At the rev-vdW-DF2 level, a freestanding sheet of GeSc2Se2Te2 shows an avg. NN distance rNN of 2.719 Å, a separation of the outermost nuclei along the surface normal of 10.85 Å, a lattice parameter along the a axis of 3.964 Å and a mean bond length between the Sc site and its 6 nearest neighbours of 2.823 Å.
At the GGA-PBE level, Lu2O2S (space group P-3m1) (on the lattice of La2O2S) shows an avg. NN distance rNN of 2.434 Å and a mean bond length between the Lu site and its 4 nearest neighbours of 2.378 Å.
At the GGA-PBE level, nitinol (TiNi) (space group P-6m2, no. 187) (on the lattice of TiCu) shows an avg. NN distance rNN of 2.706 Å and a mean bond length between the Ni site and its 12 nearest neighbours of 2.734 Å.
According to GGA-PBE, Ag2CeAs2 (space group P-3m1) (-1.5% biaxial strain in the (10-10) plane, other dimensions held) has an avg. NN distance rNN of 2.716 Å, a shortest bond length from As to its first coordination sphere of 2.666 Å and a maximum first-shell bond length around arsenic of 2.933 Å.
According to GGA-PBEsol, CdFeSe2 (space group Cm) (+4.5% shear strain between [001] and [010]) has an avg. NN distance rNN of 2.447 Å, a shortest bond length from Se to its first coordination sphere of 2.394 Å and a maximum first-shell bond length around selenium of 2.628 Å.
At the PBE+D3(BJ) level, orthorhombic lead(II) oxide (+6.75% shear strain between [001] and [100]) shows an avg. NN distance rNN of 2.263 Å, a shortest bond length from Pb to its first coordination sphere of 2.263 Å and a maximum first-shell bond length around lead of 2.516 Å.
At the GGA-PBEsol level, HfTiGe2 (space group Pmma) (-3.6% uniaxial strain along [001], other dimensions held) shows an avg. NN distance rNN of 2.675 Å, a shortest bond length from Ti to its first coordination sphere of 2.675 Å and a maximum first-shell bond length around titanium of 2.990 Å.
At the r²SCAN level, Ti2V2Si3Pd (space group Pm, no. 6) (+2% uniaxial strain along [001], other dimensions held) shows an avg. NN distance rNN of 2.469 Å, a shortest bond length from Pd to its first coordination sphere of 2.360 Å and a maximum first-shell bond length around palladium of 3.055 Å.
According to GGA-PBE, ZnLa4HgSe8 (space group I-4, no. 82) (+2% biaxial strain in the (001) plane, other dimensions held) has an avg. NN distance rNN of 2.759 Å, a shortest bond length from Hg to its first coordination sphere of 2.742 Å and a maximum first-shell bond length around mercury of 2.742 Å.
According to GGA-PBE, SnSi11 (space group Pmm2, no. 25) (on the lattice of GeSi11) has an avg. NN distance rNN of 2.357 Å and a mean bond length between the Sn site and its 4 nearest neighbours of 2.537 Å.
At the PBE+D3(BJ) level, WMoTe4 (space group P21/m) (+0.75% shear strain between [100] and [010]) shows an avg. NN distance rNN of 2.737 Å, a shortest bond length from Mo to its first coordination sphere of 2.702 Å and a maximum first-shell bond length around molybdenum of 2.886 Å.
At the GGA-PBEsol level, Ge7C (space group P3m1, no. 156) (+4.5% shear strain between [0001] and [1-100]) shows an avg. NN distance rNN of 2.277 Å, a shortest bond length from C to its first coordination sphere of 1.991 Å and a maximum first-shell bond length around carbon of 2.015 Å.
At the GGA-PBEsol level, In2CuSn (space group Fm-3m, no. 225) (on the lattice of Ag2CuSn) shows an avg. NN distance rNN of 2.805 Å and a mean bond length between the In site and its 8 nearest neighbours of 2.805 Å.
According to GGA-PBE, Ba2SrTi3O9 (space group P4mm) (+1.5% biaxial strain in the (100) plane, other dimensions held) has an avg. NN distance rNN of 2.087 Å, a shortest bond length from Sr to its first coordination sphere of 2.682 Å and a maximum first-shell bond length around strontium of 3.000 Å.
According to GGA-PBEsol, ScRu (space group Pm-3m) (on the lattice of TiRu) has an avg. NN distance rNN of 2.637 Å and a mean bond length between the Sc site and its 8 nearest neighbours of 2.637 Å.
At the GGA-PBE level, LiAgGeO3 (space group Pmm2, no. 25) (+1% uniaxial strain along [001], other dimensions held) shows an avg. NN distance rNN of 1.871 Å, a shortest bond length from Ag to its first coordination sphere of 2.246 Å and a maximum first-shell bond length around silver of 2.509 Å.